With MACE-MPA-0 (machine-learned potential), we obtain for SnGeSi3 (space group R3m) a K0 of 73 GPa.